Calculated properties

- amorphous InGaZnO4 of low density (4.75 g/cm³), O atom (bonded to 1 In, 1 Ga and 2 Zn; 3.89 Å from the defect) at interstitial H (charge -1; as a hydroxyl; nearest metals Ga at 2.4 Å, Zn at 2.5 Å, In at 2.5 Å, Zn at 3.0 Å and In at 3.0 Å): r2SCAN meta-GGA (remark: not checked against measurements; a learned potential made the glass; it may ionize in a larger cell; metals trap two of the electrons, and in HSE06 such forms are almost never as stable as charge +1; without the cell's charged background, about 0.2 eV higher per unit of positive charge; with the core hole its sign may differ) O 1s binding energy shift in the initial-state approximation, relative to the O mean in the pristine film 0.09 eV, initial-state oxygen 1s core-electron binding energy minus that of the same atom without the defect 0.04 eV
- SiHCl$_{3}$ adsorbed on bare bixbyite-structured Y$_{2}$O$_{3}$(111), coverage 0.52 per nm², reacted: split into SiHCl2 (on O) and Cl (on Y), 1 Si-Cl bond opened: rev-vdW-DF2//r2SCAN+rVV10 (remark: not checked against measurements; other products may be lower) ΔE$_{ads}$, reactive, from the gas phase (exothermic < 0) -3.61 eV